First-principles data

| Crystal | Symmetry | System | Method | Remark | Result |
|---|---|---|---|---|---|
| bare m-HfO2(-111) surface | - | surface O atom (bonded to 2 Hf, and to Zr of the adsorbate; 0.1 Å above the adsorbate-free surface's top heavy atom) beside intact adsorbed ZrCp(NMe2)3, surface concentration Γ = 0.76 nm⁻² | r2SCAN on r2SCAN+rVV10 geometries | - | ground-state Bader charge of O -1.31 e; Bader charge of O with the core hole (hole charge included) -0.80 e |
| hydroxylated alpha-phase Al2O3 (0001) with 15.3 × 10¹⁴ bridging OH groups per cm² | - | surface O atom (bonded to 2 Al, and to Ga of the adsorbate; level with the adsorbate-free surface's top heavy atom; one of 2 alike) beside the adsorbed product of the step O-H* + O-GaMe2* → (O)2GaMe* + CH4 (earlier: GaMe3 binds at O-H and loses Me as CH4), surface concentration Γ = 0.73 nm⁻² | r2SCAN on r2SCAN+rVV10 geometries | the product may have lower forms | ground-state Bader charge of O -1.50 e; Bader charge of O with the core hole (hole charge included) -0.87 e; spread of initial-state O 1s binding-energy shifts over like sites (maximum minus minimum) 0.15 eV |
| low-cristobalite SiO2 (101) facet terminated by single silanols at 4.9/nm² | - | surface O atom (bonded to Si, and to Y of the adsorbate; 0.3 Å below the adsorbate-free surface's top heavy atom) beside the adsorbed product of the step O-Y(C5H5)2* + O3 → O-Y(C5H5)(C5H5O3)* (earlier: YCp3 binds at O-H and loses Cp as CpH), surface concentration Γ = 0.61 nm⁻² | r2SCAN on r2SCAN+rVV10 geometries | the product may have lower forms | ground-state Bader charge of O -1.55 e; Bader charge of O with the core hole (hole charge included) -0.87 e |
| monoclinic zirconia | - | N–La defect pair (N(O)–La(Zr)), charge state 0, at the O site coordinated by 4 Zr at 2.15–2.27 Å | DFT-r2SCAN | - | ⟨q_Bader⟩ over 2 O atoms at 2.4 Å from the defect centre -1.35 e; q_Bader(Zr) for one atom 2.6 Å from the defect center 2.59 e; q_Bader(Zr) for one atom 2.7 Å from the defect center 2.60 e; q_Bader(O) for one atom 2.7 Å from the defect center -0.92 e; q_Bader(O) for one atom 2.9 Å from the defect center -1.29 e; q_Bader(Zr) for one atom 3.0 Å from the defect center 2.63 e |
| HfZrO4 (HZO) | Pc, No. 7 | N–La defect pair (N(O)–La(Hf)), polar orthorhombic polymorph, (001) planes occupied alternately by hafnium and zirconium, defect of net charge +2 at the oxygen position 2.12 to 2.24 Å from 2 Hf and 2.15 to 2.26 Å from 2 Zr | DFT-r2SCAN | - | q_Bader(O) for one atom 2.3 Å from the defect center -1.33 e; Bader charge on a single O atom at 2.4 Å from the defect centre, the lower of 2 distinct values there -1.33 e; net Bader charge of one oxygen atom located 2.4 Å from the center of the defect, for the higher-valued of 2 kinds of site there -0.88 e; q_Bader(O) for one atom 2.6 Å from the defect center -0.93 e; q_Bader(Hf) for one atom 2.6 Å from the defect center 2.56 e; q_Bader(Zr) for one atom 2.7 Å from the defect center 2.62 e |